Task: estimate the DFT-PBEsol result for Ag1 B1 C4 N3 P1 (R3m) (remark: doubtful: the cell and its end members may not have kept one structure).
Answer: ΔE_mix vs. P4̄3m AgBC₄N₄ and P4̄3m AgBC₄P₄ -27.57 meV per atom